Simulation summary

1. elementary step cyclo[C(CHCH)CHCHCHCH]* → cyclo[C(CHC)CHCHCHCH]* + H* on the Ru(0001) surface: harmonic transition-state theory on optB88-vdW//rev-vdW-DF2 (remark: the same calculation in rev-vdW-DF2 missed its lab check on barriers) log10 of the forward rate constant in s⁻¹ (200 °C) 10.0, log10 of the forward rate constant in s⁻¹ (300 °C) 10.6, log10 of the forward rate constant in s⁻¹ (400 °C) 11.0, log10 of the backward rate constant in s⁻¹ (300 °C, per site at unit coverages) 8.1
2. elementary step CH2CHCHCH2* + O* → CH2CHCCH2* + OH* on Mo(110): harmonic transition-state theory on rev-vdW-DF2 (remark: this method missed its lab check on barriers) log10 of the forward rate constant in s⁻¹ (200 °C, per site at unit coverages) -0.5, log10 of the forward rate constant in s⁻¹ (300 °C, per site at unit coverages) 1.9, log10 of the forward rate constant in s⁻¹ (400 °C, per site at unit coverages) 3.6, log10 of the backward rate constant in s⁻¹ (300 °C, per site at unit coverages) 6.7
3. elementary step PF2O* + * → PF2* + O* on Rh(211): harmonic transition-state theory on r2SCAN+rVV10//rev-vdW-DF2 (remark: the same calculation in rev-vdW-DF2 missed its lab check on barriers; the slab's lower magnetic state isn't used) log10 of the forward rate constant in s⁻¹ (200 °C) 2.9, log10 of the forward rate constant in s⁻¹ (300 °C) 4.6, log10 of the forward rate constant in s⁻¹ (400 °C) 5.9, log10 of the backward rate constant in s⁻¹ (300 °C, per site at unit coverages) 8.5